First-principles data

[MACE-MPA-0 (machine-learned potential)] ZrSnO4 (space group P212121): energy of mixing from ZrO2 and SnO2 in the Pbca structure = 32.49 meV/atom